* wurtzite BeO, Li interstitial defect (Li_i), direction-averaged, defect charge +1, carrier-phonon scattering not included: HSE06 (partly with r2SCAN force constants) + T-matrix and Boltzmann transport (remark: the same calculation in r2SCAN missed its lab check on dopants that give free carriers; the defect's scattering is probably a little low) concentration of defects at which the phonon thermal conductivity at 300 K falls by 10% 1.5e+19 cm^-3, concentration of defects at which the phonon thermal conductivity at 300 K falls by 50% 3e+20 cm^-3
* Si, Co at a substitutional site (CoSi), spin state with total moment 1 μB for defect charge 0 and 2 μB for defect charge -1: hybrid DFT (HSE06) (remark: may be a broken-symmetry spin state; from an extrapolated curve; such barriers missed their lab check, and real ones can be far lower) electron capture barrier Eb (classical, CCD, initial charge state q = 0) 0.49 eV, classical barrier to hole trapping by the defect in charge state -1, from configuration-coordinate curves 0.43 eV